Compound & Method & Remark & Thermochemical threshold energy at 0 K [eV] \\
\hline
reaction SiFBr$_2$I(g) + e⁻ → SiFBr$_2$⁺(g) + I⁻(g) + e⁻ & r2SCAN-D4//ωB97X-D3(BJ) & not checked against measurements & 8.02 \\